DFT results

We ran harmonic transition-state theory on r2SCAN+rVV10//rev-vdW-DF2 on cyclo[CH₂CH₂CH₂CH₂CH₂CH]* + * → cyclo[CH₂CH₂CH₂CH₂CHCH]* + H* on RuAl(110) (Al/Ru-terminated) (remark: the same calculation in rev-vdW-DF2 missed its lab check on barriers; the slab's lower magnetic state isn't used) and found that its log10 of the forward rate constant in s⁻¹ (200 °C) is 13.0, its log10 of the forward rate constant in s⁻¹ (300 °C) is 13.0, its log10 of the forward rate constant in s⁻¹ (400 °C) is 13.1 and its log10 of the backward rate constant in s⁻¹ (300 °C, per site at unit coverages) is 7.5.

We ran harmonic transition-state theory on rev-vdW-DF2 on SiH₃N(CH₃)₂* → N(CH₃)₂* + SiH₃* on Si-terminated CoSi₂(111) with 1.8 PF₃ nm⁻² preadsorbed (1.12 nm² cell) (remark: this method missed its lab check on clean surfaces' barriers; a lower path may have been missed; may be too fast, as any rise to the separated fragments isn't counted) and found that its log10 of the forward rate constant in s⁻¹ (200 °C) is 8.4, its log10 of the forward rate constant in s⁻¹ (300 °C) is 9.1 and its log10 of the forward rate constant in s⁻¹ (400 °C) is 9.5.

When the reaction Ni(tmeda)Cl2* → NiCl2* + tmeda* on Al/Ni-terminated NiAl(110) precovered with 5.5 C2H5 per nm² (1.64 nm² cell, tmeda: tetramethylethylenediamine) is calculated with harmonic transition-state theory on optB88-vdW//rev-vdW-DF2 (remark: the same calculation in rev-vdW-DF2 missed its lab check on clean surfaces' barriers; the layer has a lower arrangement that the search missed; the search may have missed a lower arrangement of the layer; DFT didn't follow the whole path; may be too fast, as any rise to the separated fragments isn't counted), the log10 of the forward rate constant in s⁻¹ (200 °C) is 6.2, the log10 of the forward rate constant in s⁻¹ (300 °C) is 7.5 and the log10 of the forward rate constant in s⁻¹ (400 °C) is 8.4.

When Si₃H₈* → SiH₃SiH₂SiH₂* + H* over Ni-terminated δ-Ni₂Si(100) (axes b < a < c) in the presence of 5.7 Cl per nm² (1.05 nm² cell) is calculated with harmonic transition-state theory on rev-vdW-DF2 (remark: this method missed its lab check on clean surfaces' barriers; an adsorbed state may be short-lived; it may split as it lands), the log10 of the forward rate constant in s⁻¹ (200 °C) is 10.3, the log10 of the forward rate constant in s⁻¹ (300 °C) is 10.4 and the log10 of the forward rate constant in s⁻¹ (400 °C) is 10.5.

We ran harmonic transition-state theory on RPBE//rev-vdW-DF2 on the Al(acac)(CH₃)₂* → Al(acac)(CH₃)* + CH₃* step on rhodium (100) (acac: acetylacetonate) (remark: the reactant is unbound in this method, so this means little) and found that its log10 of the forward rate constant in s⁻¹ (200 °C) is 8.6, its log10 of the forward rate constant in s⁻¹ (300 °C) is 9.3 and its log10 of the forward rate constant in s⁻¹ (400 °C) is 9.8.

We ran harmonic transition-state theory on RPBE//rev-vdW-DF2 on the reaction Ni(Me-amd)* + H* → Ni* + HMe-amd* on Ni/Si-terminated NiSi(010) (axes b < a < c) (HMe-amd: N,N'-dimethylacetamidine, Me-amd: N,N'-dimethylacetamidinate) (remark: the saddle is only one stage's, and another may be higher; DFT didn't follow the whole path) and found that its log10 of the forward rate constant in s⁻¹ (200 °C, per site at unit coverages) is 2.2, its log10 of the forward rate constant in s⁻¹ (300 °C, per site at unit coverages) is 4.2, its log10 of the forward rate constant in s⁻¹ (400 °C, per site at unit coverages) is 5.5 and its log10 of the backward rate constant in s⁻¹ (300 °C, per site at unit coverages) is 8.7.

We ran harmonic transition-state theory on rev-vdW-DF2 on NbF₅* → NbF₄* + F* on Cl-precovered, Si-terminated NbSi₂(101̄2) (7.8 Cl/nm²) (1.53 nm² cell) (remark: this method missed its lab check on clean surfaces' barriers; the surface itself rearranges; the layer rearranges into a lower form than its reference; the layer has a lower arrangement that the search missed; counts from the reactant's rearranged layer; may be too fast, as any rise to the separated fragments isn't counted) and found that its log10 of the forward rate constant in s⁻¹ (200 °C) is 6.2, its log10 of the forward rate constant in s⁻¹ (300 °C) is 7.1 and its log10 of the forward rate constant in s⁻¹ (400 °C) is 7.7.

When the reaction MoCp2Cl2* → MoCp2Cl* + Cl* on Mo(110) precovered with 6.8 Cl per nm² (1.75 nm² cell) is calculated with harmonic transition-state theory on optB88-vdW//rev-vdW-DF2 (remark: the same calculation in rev-vdW-DF2 missed its lab check on clean surfaces' barriers; an adsorbed state may be short-lived; no saddle, as the path falls straight to the products; may be too fast, as any rise to the separated fragments isn't counted), the log10 of the forward rate constant in s⁻¹ (200 °C) is 10.1, the log10 of the forward rate constant in s⁻¹ (300 °C) is 10.5 and the log10 of the forward rate constant in s⁻¹ (400 °C) is 10.8.